Computed values

When tetragonal NiAl₂O₄ (I4₁/amd) is calculated with vdW-DF-cx, the D(E) averaged from about 0.4 eV below to about 0.4 eV above EF is 0.436 states/eV per atom, the spin polarization near the Fermi level is -99.92 % and the maximum local spin moment is 1.602 Bohr magnetons.

We ran GGA-PBEsol on tetragonal Mn₂Co (I4₁/amd) (remark: not the ground state; doubtful) and found that its formation energy is -0.03 eV per atom.